{"formula": "H at the Σ11 (113)[1-10] symmetric tilt grain boundary in fcc Cu", "case": "most stable interstitial site, one solute atom per 0.85 nm²", "xc": "DFT-r2SCAN", "remark": "this method missed its lab check", "solute binding energy relative to an interstitial site in bulk Cu, negative if bound [eV]": -0.11}